Simulation summary

compound; space group; method; G [GPa]; E [GPa]; Poisson's ratio; ρ [g cm⁻³]; bulk modulus under hydrostatic loading [GPa]; A_U
Eu5Pd2; C2/c; DFT-r2SCAN; 13.2; 34.5; 0.30; 7.28; 29.0; 0.48